First-principles data

Within DD-PBE0 on HSE06 geometries, a sodium interstitial paired with hafnium at the silicon position in quartz (SiO2) (P3221) (charge 0, spin 1/2, about C1 symmetry, nucleus: Si with 4 O at 1.58 to 1.64 Å, 3.52 Å from the atom with the most spin) (remark: this charge is never the stable one; the isotropic part lacks core polarization) is found to have a Si-29 contact hyperfine constant of -5.18 MHz and an anisotropic part b of the silicon-29 hyperfine interaction (where A∥ = a + 2b) of -0.71 MHz.
An oxygen antisite on the nitrogen site paired with boron at the silicon position in sinoite (Si2N2O) (charge +1, spin 1/2, about C1 symmetry, nucleus: Si with 1 O at 1.61 Å and 3 N at 1.70 to 1.84 Å, 1.84 Å from the atom with the most spin) was studied in HSE06 hybrid DFT (remark: the isotropic part lacks core polarization), where its Si-29 contact hyperfine constant equals 23.8 MHz and its anisotropic part b of the silicon-29 hyperfine interaction (where A∥ = a + 2b) equals 0.33 MHz.
A chromium interstitial paired with zinc at a substitutional site in diamond cubic Si (Fd-3m) (charge -1, spin 5/2, about C3v symmetry, nucleus: Si with 4 Si at 2.36 Å, 4.59 Å from the atom with the most spin, mean of 3 alike) was studied in PBEsol on HSE06 geometries (remark: the isotropic part lacks core polarization), where its Si-29 contact hyperfine constant equals -4.59 MHz and its anisotropic part b of the silicon-29 hyperfine interaction (where A∥ = a + 2b) equals -0.10 MHz.
Selenium at the nitrogen position in β-Si3N4 (charge -2, spin 1/2, on the N site with 3 Si at a mean 1.74 Å, about C1 symmetry, nucleus: Si with 3 N at 1.79 to 1.86 Å, 1 Se at 2.36 Å and 1 Si at 2.45 Å, 2.99 Å from the atom with the most spin) was studied in DD-PBE0 on HSE06 geometries (remark: this charge is never the stable one; the isotropic part lacks core polarization), where its Si-29 contact hyperfine constant equals -127 MHz and its anisotropic part b of the silicon-29 hyperfine interaction (where A∥ = a + 2b) equals -10.0 MHz.
Vanadium at the silicon position paired with germanium at the silicon position in 4H-SiC (4H polytype, charge 0, spin 1/2, on the hexagonal site of Si and the quasi-cubic site of Si, about Cs symmetry, nucleus: Si with 4 C at 1.86 to 1.90 Å, 3.15 Å from the atom with the most spin, mean of 2 alike) was studied in r2SCAN on HSE06 geometries (remark: the isotropic part lacks core polarization), where its Si-29 contact hyperfine constant equals -31.2 MHz and its anisotropic part b of the silicon-29 hyperfine interaction (where A∥ = a + 2b) equals -1.75 MHz.
The oxygen self-interstitial paired with silicon at the aluminum position in sapphire (Al2O3) (charge 0, spin 1/2, about C1 symmetry, nucleus: Si with 6 O at 1.70 to 1.95 Å, part of the defect, 3.72 Å from the atom with the most spin) was studied in r2SCAN on HSE06 geometries (remark: this charge is never the stable one; the isotropic part lacks core polarization), where its Si-29 contact hyperfine constant equals -17.1 MHz and its anisotropic part b of the silicon-29 hyperfine interaction (where A∥ = a + 2b) equals -1.33 MHz.
Au on Si's site in zinc-blende SiGe (F-43m) (an ordered alloy, charge 0, spin 1/2, about Cs symmetry, nucleus: Si with 4 Ge at 2.40 to 2.42 Å, 4.5 Å from the atom with the most spin, mean of 2 alike) was studied in DD-PBE0 on HSE06 geometries (remark: not the lowest state that a search found; the ground state is unsure; sensitive to the k-mesh; the isotropic part lacks core polarization), where its Si-29 contact hyperfine constant equals -9.44 MHz and its anisotropic part b of the silicon-29 hyperfine interaction (where A∥ = a + 2b) equals -2.04 MHz.
Y on Hf's site next to a vacancy of O in HfSiO4 (I41/amd) (charge 0, spin 1/2, about Cs symmetry, nucleus: Si with 3 O at 1.61 to 1.62 Å, with the most spin) was studied in PBEsol on HSE06 geometries (remark: this charge is never the stable one; the isotropic part lacks core polarization), where its Si-29 contact hyperfine constant equals -522 MHz and its anisotropic part b of the silicon-29 hyperfine interaction (where A∥ = a + 2b) equals -39.7 MHz.